| formula | system | theory | remark | result |
|---|---|---|---|---|
| bare W(110) | reaction HfCp(NMe2)3 → C11H22HfN3* + H* (by C-H scission; HfCp(NMe2)3 = (cyclopentadienyl)tris(dimethylamido)hafnium) at a full inhibitor layer of isopropanol (bound by iPrOH → C3H7O* + ½ H2; 4.0 per nm²), less one molecule per cell,, 1.48 nm² cell, gas at 10 Pa | transition-state theory on r²SCAN+rVV10 | not checked against measurements; an unconfirmed saddle; with estimated vibrations | Arrhenius activation energy of the reaction from the adsorbed state (250 °C) 0.79 eV; log10 of the prefactor of the reaction from the adsorbed state in s⁻¹ (250 °C) 8.2; log10 of the rate constant of the reaction from the adsorbed state in s⁻¹ (250 °C) 0.6; log10 of the reaction probability per collision (250 °C) -12.3 |
| pristine Ru(0001) | reaction TiCl4 → TiCl3* + Cl* at a full inhibitor layer of aniline (bound by aniline → C6H6N* + ½ H2; 1.9 per nm²), at a gas pressure of 10 Pa, in a 1.57 nm² simulation cell | transition-state theory on r²SCAN+rVV10 | not checked against measurements; with estimated vibrations | Arrhenius activation energy of the reaction from the adsorbed state (250 °C) 0.08 eV; log10 of the prefactor of the reaction from the adsorbed state in s⁻¹ (250 °C) 13.1; log10 of the rate constant of the reaction from the adsorbed state in s⁻¹ (250 °C) 12.3; log10 of the reverse rate constant in s⁻¹ (250 °C) 10.7; log10 of the forward rate per site in s⁻¹, ignoring the reverse reaction (250 °C) 4.2 |
| a-Si₃N₄ surface bearing 4.3 NH₂ groups and 4.3 NH groups per nm² | reaction GeH4 → GeH3* + H* (with the H going to the surface's N, opening one of the surface's Si-N bonds), at a gas pressure of 10 Pa, in a 1.16 nm² simulation cell | transition-state theory on optB88-vdW//r²SCAN+rVV10 | r2SCAN+rVV10 missed its lab check on sticking probabilities; its edge-sharing tetrahedra may be unusually reactive; one patch of a glass that a learned potential made; the slab has a lower form | Arrhenius activation energy of the reaction from the adsorbed state (250 °C) 1.04 eV; log10 of the rate constant of the reaction from the adsorbed state in s⁻¹ (250 °C) 2.1; log10 of the reverse rate constant in s⁻¹ (250 °C) 6.3; log10 of the forward rate per site in s⁻¹, ignoring the reverse reaction (250 °C) -5.3 |
| TiN(100) (clean surface) | reaction MoO2Cl2 → MoO2Cl* + Cl* at a full inhibitor layer of 3-hexyne (bound by hexyne → C6H9* + ½ H2; 2.8 per nm²), less one molecule per cell,, at a gas pressure of 10 Pa, in a 1.78 nm² simulation cell | transition-state theory on rev-vdW-DF2//r²SCAN+rVV10 | not checked against measurements; its electronic state is in doubt; with estimated vibrations | Arrhenius activation energy of the reaction from the adsorbed state (400 °C) 0.77 eV; log10 of the rate constant of the reaction from the adsorbed state in s⁻¹ (400 °C) 7.4; log10 of the reverse rate constant in s⁻¹ (400 °C) 12.2; log10 of the forward rate per site in s⁻¹, ignoring the reverse reaction (400 °C) 4.2 |
| amorphous SiO₂ with a methylated surface, used as a model of SiOCH, having 2.8 Si-CH₃ and 1.4 OH per square nanometer | reaction [C10H22Si]H* + RuO4 → [C10H22Si]ORuO2(OH)* at a full inhibitor layer of (dimethylamino)dimethyl(octyl)silane (bound by SiMe2(nOct)(NMe2) + H* → SiC10H23* + C2H7N; 0.7 per nm²), at a gas pressure of 10 Pa, in a 1.45 nm² simulation cell | transition-state theory on HSE06-D3(BJ)//r²SCAN+rVV10 | not checked against measurements; its electronic state is in doubt; one patch of a glass that a learned potential made; the slab may have a lower form; with estimated vibrations | Arrhenius activation energy of the reaction from the adsorbed state (250 °C) 0.79 eV; log10 of the rate constant of the reaction from the adsorbed state in s⁻¹ (250 °C) 4.5; log10 of the reverse rate constant in s⁻¹ (250 °C) -5.5; log10 of the forward rate per site in s⁻¹, ignoring the reverse reaction (250 °C) -3.3 |
| Cu₂O(100) surface bearing 5.6 bridging OH groups per nm², representing the native oxide of copper | reaction Ru(EtCp)2 → C14H17Ru* + H* (by C-H scission, and then H2O leaves to the gas; Ru(EtCp)2 = bis(ethylcyclopentadienyl)ruthenium) at a full inhibitor layer of ethanol (bound by EtOH + OH* → C2H5O* + H2O; 5.6 per nm²), less one molecule per cell,, at a gas pressure of 10 Pa, in a 1.43 nm² simulation cell | transition-state theory on HSE06-D3(BJ)//r²SCAN+rVV10 | not checked against measurements; from a constrained structure, not a true saddle; the highest top is that of the by-product's leaving; with estimated vibrations | Arrhenius activation energy of the reaction from the adsorbed state (250 °C) 1.95 eV; log10 of the rate constant of the reaction from the adsorbed state in s⁻¹ (250 °C) -4.8; log10 of the reaction probability per collision (250 °C) -16.6 |
| a-Al₂O₃ slab with 7.2 surface OH per nm² | reaction O-H* + Mo(PhEt)2 → O-Mo(PhEt)(PhEt·H)* (Mo(PhEt)2 = bis(ethylbenzene)molybdenum) at a full inhibitor layer of (dimethylamino)trimethylsilane (bound by SiMe3(NMe2) + H* → SiC3H9* + C2H7N; 2.7 per nm²), at a gas pressure of 10 Pa, in a 1.11 nm² simulation cell | transition-state theory on r²SCAN+rVV10 | not checked against measurements; a spectator ligand has slipped on or left its metal; crowded by its periodic images; one patch of a glass that a learned potential made; the slab has a lower form; with estimated vibrations | Arrhenius activation energy of the reaction from the adsorbed state (250 °C) 4.22 eV; log10 of the prefactor of the reaction from the adsorbed state in s⁻¹ (250 °C) 12.2; log10 of the rate constant of the reaction from the adsorbed state in s⁻¹ (250 °C) -28.5; log10 of the forward rate per site in s⁻¹, ignoring the reverse reaction (250 °C) -35.8 |
| a-TiO₂ slab with 4.1 surface OH per nm² | reaction O-H* + Ru(EtCp)2 → O-Ru(EtCp)* + EtCpH (Ru(EtCp)2 = bis(ethylcyclopentadienyl)ruthenium) at a full inhibitor layer of acetylacetone (enol) (bound by Hacac + OH* → C5H7O2* + H2O; 2.0 per nm²), at a gas pressure of 10 Pa, in a 1.46 nm² simulation cell | transition-state theory on HSE06-D3(BJ)//r²SCAN+rVV10 | not checked against measurements; from a constrained structure, not a true saddle; one patch of a glass that a learned potential made; with estimated vibrations | Arrhenius activation energy of the reaction from the adsorbed state (250 °C) 3.33 eV; log10 of the rate constant of the reaction from the adsorbed state in s⁻¹ (250 °C) -19.4; log10 of the reverse rate constant in s⁻¹ (250 °C) 2.9; log10 of the reaction probability per collision (250 °C) -26.3 |
| a-HfO₂ slab with 6.7 surface OH per nm² | reaction O-H* + HfCl4 → O-HfCl3* + HCl at a full inhibitor layer of ethanethiol (bound by EtSH + OH* → C2H5S* + H2O; 3.3 per nm²), at a gas pressure of 10 Pa, in a 1.19 nm² simulation cell | transition-state theory on ωB97M-V//r²SCAN+rVV10 | not checked against measurements; from a constrained structure, not a true saddle; one patch of a glass that a learned potential made; with estimated vibrations | Arrhenius activation energy of the reaction from the adsorbed state (250 °C) 0.72 eV; log10 of the rate constant of the reaction from the adsorbed state in s⁻¹ (250 °C) 6.2; log10 of the reaction probability per collision (250 °C) 0.0 |
| pristine Mo(110) | reaction [CH3S]* + Mo(CO)6 → [CH3S]Mo(CO)5* + CO at a full inhibitor layer of methanethiol (bound by MeSH → CH3S* + ½ H2; 7.8 per nm²), less one molecule per cell,, at a gas pressure of 10 Pa, in a 1.54 nm² simulation cell | transition-state theory on rev-vdW-DF2//r²SCAN+rVV10 | not checked against measurements; an upper limit; from a constrained structure, not a true saddle; the top may be a constrained point on the way into the layer; with estimated vibrations | Arrhenius activation energy of the reaction from the adsorbed state (250 °C) 0.96 eV; log10 of the rate constant of the reaction from the adsorbed state in s⁻¹ (250 °C) -0.3; log10 of the reverse rate constant in s⁻¹ (250 °C) 7.8; log10 of the reaction probability per collision (250 °C) -14.6 |